According to r²SCAN, monoclinic CoIr₂ [No. 12] has a volume of 13.3 Å^3/atom. At the r²SCAN level, the monoclinic Bi₅Sn₂Sr₄(001) surface [No. 10] (9.9 Å film) shows a WF of 3.70 eV.